compound, case, theory, remark, result
α-cristobalite SiO2(101) surface with 4.9 single silanol groups per nm², "band of the torsion of OH bonded to Si (one mode per cell) at the reacting site before the step Hf-O-H* + SiMe3(NMe2) → Hf-O-SiMe3* + HNMe2 (earlier: HfCl4 binds at O-H and loses Cl as HCl, then H2O replaces the grafted group's Cl with OH, releasing HCl (three times)), 1.6 nm² cell", r2SCAN+rVV10, not checked against measurements, "infrared intensity (per cell, field normal to the surface) 19 km/mol"
otherwise hydrogen-terminated Si(110) surface, "band of the bend of GeH bonded to Ge and two Si (2 modes per cell) at the reacting site after the step SiH3CH3(g) → SiH2CH3* + H* (at two bonded surface atoms (bare Ge and bare Ge)), 1.3 nm² cell", PBEsol, "not checked against measurements; the product may have lower forms; rough, from few k-points", "infrared intensity (per cell, summed over both in-plane directions) 550 km/mol"
"HfO2(-111) (monoclinic, hydroxylated, terminal OH 2.3/nm², bridging OH 2.3/nm²)", "band of the twist of CH2 bonded to C and Si (mixed with the rock of CH3 bonded to C; the higher in wavenumber of 2 such; one mode per cell) at the reacting site after the step O-H* + Si(nPr)Cl3 → O-Si(nPr)Cl2* + HCl, 1.3 nm² cell", r2SCAN+rVV10, not checked against measurements; the product may have lower forms, "infrared intensity (per cell, field normal to the surface) 0.0 km/mol"
(0001) surface of β-Si3N4 bearing 6.0 NH2 and 6.0 NH per square nanometer, "band of the symmetric N-H stretch of NH2 bonded to Si (one mode per cell) at the reacting site before the step N-H* + N-HfCl3* → (N)2HfCl2* + HCl (earlier: HfCl4 binds at N-H and loses Cl as HCl), 1.5 nm² cell", r2SCAN+rVV10, not checked against measurements, "infrared intensity (per cell, field normal to the surface) 3.3 km/mol"
amorphous InGaZnO4 with 6.9 OH per nm², "band of the antisymmetric C-H stretch of CH3 bonded to N (the lower in wavenumber of 2 such; 2 modes per cell) at the reacting site before the step O-H* + O-SiMe2(NMe2)* → (O)2SiMe2* + HNMe2 (earlier: SiMe2(NMe2)2 binds at O-H and loses NMe2 as HNMe2), 1.2 nm² cell", r2SCAN+rVV10, "not checked against measurements; one small patch, and a learned potential made the glass", "infrared intensity (per cell, field normal to the surface) 17 km/mol"
pristine (010) face of beta-Ga2O3, "band of the C-H stretch of CH3 bonded to Si (mixed with the antisymmetric C-H stretch of CH3 bonded to N; one mode per cell) at the reacting site after the step SiMe3(NMe2) → SiMe3* + NMe2*, 1.4 nm² cell", PBEsol, "not checked against measurements; the product may have lower forms; rough, from few k-points", "infrared intensity (per cell, summed over both in-plane directions) 22 km/mol"